First-principles data

A substitutional molybdenum impurity at the hafnium site (Mo_Hf) in AlB2-type hafnium diboride (site fraction 1/8) was studied in DFT (r2SCAN), where its lattice constant a equals 3.122 Å, its lattice constant c equals 3.455 Å, its mean distance from the doped site to its 12 nearest neighbours equals 2.484 Å and its change in volume per atom equals -1.611 %.

Within DFT (r2SCAN), In3Ga4AlSb8 (Pm) is found to have a lattice constant a of 7.727 Å, a lattice constant b of 4.449 Å and a lattice constant c of 14.76 Å.

Within DFT (r2SCAN), a substitutional germanium impurity at the tin site (Ge_Sn) in CuAlSnSe4 (I-4) (site fraction 1/5) is found to have a lattice constant a of 5.605 Å, a lattice constant c of 11.07 Å, a mean distance from the doped site to its 4 nearest neighbours of 2.401 Å and a change in volume per atom of -1.162 %.

Within DFT (r2SCAN), Y2AgSe (Cmcm) is found to have a lattice constant a of 4.025 Å, a lattice constant b of 23.24 Å, a lattice constant c of 4.192 Å, a density of 6.178 g/cm³, a mean distance to the nearest neighbour of 2.872 Å and a shortest distance between two atoms of 2.871 Å.

Within DFT (r2SCAN), a substitutional titanium impurity at the scandium site (Ti_Sc) in ScAg2CoF7 (Imma) (site fraction 1/4) (remark: not the ground state) is found to have a lattice constant a of 7.448 Å, a lattice constant b of 10.52 Å, a lattice constant c of 7.781 Å and a mean distance from the doped site to its 6 nearest neighbours of 1.967 Å.

Ag2GeTe3 (Cm) was studied in DFT (r2SCAN), where its lattice constant a equals 7.773 Å, its lattice constant b equals 13.22 Å, its lattice constant c equals 4.471 Å, its density equals 5.929 g/cm³, its mean distance to the nearest neighbour equals 2.666 Å and its mean distance from Ge to its 4 nearest neighbours equals 2.662 Å.

Within DFT (r2SCAN), a substitutional magnesium impurity at the manganese site (Mg_Mn) in MnPd5S (P4/mmm) (site fraction 1/4) is found to have a lattice constant a of 3.937 Å, a lattice constant c of 6.862 Å, a mean distance from the doped site to its 12 nearest neighbours of 2.794 Å and a change in volume per atom of 0.096 %.

TiSn3S6Se2 (P-3m1) was studied in r2SCAN+D3(BJ), where its lattice constant a equals 3.647 Å and its lattice constant c equals 23.85 Å.

A substitutional titanium impurity at the yttrium site (Ti_Y) in YCoSi (P4/nmm) (site fraction 1/8) was studied in DFT (r2SCAN), where its lattice constant a equals 3.850 Å, its lattice constant c equals 6.873 Å, its mean distance from the doped site to its 8 nearest neighbours equals 2.636 Å and its change in volume per atom equals -3.137 %.

Hf2Ti2C3N (R-3m) was studied in DFT (r2SCAN), where its lattice constant a equals 3.163 Å, its lattice constant c equals 30.91 Å, its density equals 9.349 g/cm³, its mean distance to the nearest neighbour equals 2.213 Å and its shortest distance between two atoms equals 2.172 Å.

Within DFT (r2SCAN), a substitutional molybdenum impurity at the tungsten site (Mo_W) (site 3 of 3) in V2W3C2N3 (P3m1) (site fraction 1/12) is found to have a lattice constant a of 2.850 Å, a lattice constant c of 13.76 Å, a mean distance from the doped site to its 6 nearest neighbours of 2.173 Å and a change in volume per atom of -0.078 %.

NiGaSn (F-43m) was studied in DFT (r2SCAN), where its lattice constant a equals 5.911 Å.

Within DFT (r2SCAN), Sc4TiIn5 (P4/mmm) is found to have a lattice constant a of 3.147 Å, a lattice constant c of 21.77 Å, a density of 6.174 g/cm³, a mean distance to the nearest neighbour of 3.100 Å and a shortest distance between two atoms of 3.010 Å.

Within DFT (r2SCAN), a substitutional vanadium impurity at the copper site in theta-Al2Cu (I4/mcm) (dopant: V, 12.5%) is found to have a lattice constant a of 6.042 Å, a lattice constant c of 4.806 Å, a mean distance from the doped site to its 10 nearest neighbours of 2.566 Å and a change in volume per atom of 1.547 %.

TaRh3 (R-3m) was studied in DFT (PBEsol), where its lattice constant a equals 5.439 Å, its lattice constant c equals 6.663 Å, its density equals 14.29 g/cm³, its mean distance to the nearest neighbour equals 2.719 Å and its mean distance from Ta to its 12 nearest neighbours equals 2.720 Å.

Within DFT (r2SCAN), a substitutional manganese impurity at the beryllium site (Mn_Be) in zinc blende beryllium sulphide (F-43m) (site fraction 1/27) is found to have a lattice constant a of 4.897 Å, a mean distance from the doped site to its 4 nearest neighbours of 2.313 Å and a change in volume per atom of 1.754 %.

MgLaRhSi2 (F222) was studied in DFT (r2SCAN), where its lattice constant a equals 5.895 Å, its lattice constant b equals 5.898 Å, its lattice constant c equals 10.85 Å, its density equals 5.675 g/cm³, its mean distance to the nearest neighbour equals 2.637 Å and its mean distance from Mg to its 4 nearest neighbours equals 2.566 Å.

LaRhSiN (P4/nmm) was studied in DFT (r2SCAN), where its lattice constant a equals 3.993 Å and its lattice constant c equals 8.248 Å.

Ta3S4 (P63/m) was studied in DFT (r2SCAN), where its lattice constant a equals 9.655 Å, its lattice constant c equals 3.335 Å, its density equals 8.277 g/cm³, its mean distance to the nearest neighbour equals 2.477 Å and its shortest distance between two atoms equals 2.458 Å.

Ga5AlAs2Sb4 (Cm) was studied in DFT (r2SCAN), where its lattice constant a equals 15.72 Å, its lattice constant b equals 4.222 Å and its lattice constant c equals 10.08 Å.

A substitutional silicon impurity at the phosphorus site (Si_P) (next to 1 B) in Ga2B3P5 (Imm2) (site fraction 1/15) was studied in DFT (r2SCAN), where its lattice constant a equals 3.384 Å, its lattice constant b equals 17.67 Å, its lattice constant c equals 4.912 Å, its mean distance from the doped site to its nearest neighbour equals 1.993 Å and its change in volume per atom equals -0.173 %.

Within DFT (r2SCAN), Pt2AuCu (P63/mmc) is found to have a lattice constant a of 2.763 Å, a lattice constant c of 18.18 Å, a density of 17.98 g/cm³, a mean distance to the nearest neighbour of 2.655 Å and a shortest distance between two atoms of 2.618 Å.

A substitutional palladium impurity at the nickel site (Pd_Ni) in Ni3Sn-type Ni3In (site fraction 1/18) was studied in DFT (r2SCAN), where its lattice constant a equals 5.318 Å, its lattice constant c equals 4.208 Å, its mean distance from the doped site to its 12 nearest neighbours equals 2.661 Å and its change in volume per atom equals 1.681 %.

A substitutional tin impurity at the indium site (Sn_In) (site 1 of 3) in In3GaAl3P7 (R3m) (site fraction 1/9) was studied in DFT (r2SCAN), where its lattice constant a equals 3.994 Å, its lattice constant c equals 69.22 Å, its mean distance from the doped site to its 4 nearest neighbours equals 2.573 Å and its change in volume per atom equals 0.462 %.

Ti3Zn3N (Fd-3m) was studied in DFT (r2SCAN), where its lattice constant a equals 11.40 Å.

A substitutional copper impurity at the chromium site (Cu_Cr) in tetragonal dichromium boride (site fraction 1/16) was studied in DFT (r2SCAN), where its lattice constant a equals 5.117 Å, its lattice constant c equals 4.237 Å, its mean distance from the doped site to its 15 nearest neighbours equals 2.523 Å and its change in volume per atom equals 0.125 %.

Within DFT (r2SCAN), a substitutional aluminum impurity at the gallium site (Al_Ga) (next to 3 As and 1 P) in Ga7P4As3 (Imm2) (site fraction 1/14) is found to have a lattice constant a of 3.920 Å, a lattice constant b of 27.46 Å, a lattice constant c of 5.539 Å, a mean distance from the doped site to its 4 nearest neighbours of 2.417 Å and a change in volume per atom of 0.080 %.

Within DFT (r2SCAN), a substitutional antimony impurity at the tin site (Sb_Sn) in ZrPt6Sn (P4/mmm) (site fraction 1/4) is found to have a lattice constant a of 4.022 Å, a lattice constant c of 8.085 Å, a mean distance from the doped site to its 12 nearest neighbours of 2.870 Å and a change in volume per atom of 0.265 %.

Within DFT (r2SCAN), a substitutional iron impurity at the manganese site (Fe_Mn) in MnCo2Al4 (R-3m) (site fraction 1/6) is found to have a lattice constant a of 4.069 Å, a lattice constant c of 19.33 Å, a mean distance from the doped site to its 14 nearest neighbours of 2.654 Å and a change in volume per atom of -0.219 %.

Within DFT (r2SCAN), a substitutional scandium impurity at the yttrium site (Sc_Y) (17-fold site) in Y3Ag3Ga8 (C2/m) (site fraction 1/6) is found to have a lattice constant a of 13.55 Å, a lattice constant b of 9.486 Å, a lattice constant c of 4.259 Å, a mean distance from the doped site to its 17 nearest neighbours of 3.225 Å and a change in volume per atom of -1.146 %.

Within DFT (r2SCAN), Sn substituting for Ru in B2 RuAl (Pm-3m) (1 in 16) is found to have a lattice constant a of 3.002 Å, a mean distance from the doped site to its 8 nearest neighbours of 2.770 Å and a change in volume per atom of 1.974 %.

A substitutional sulfur impurity at the oxygen site (S_O) in kappa-phase Zr9Mo4O3 (site fraction 1/6) was studied in DFT (r2SCAN), where its lattice constant a equals 8.735 Å, its lattice constant c equals 8.571 Å, its mean distance from the doped site to its 6 nearest neighbours equals 2.459 Å and its change in volume per atom equals 2.750 %.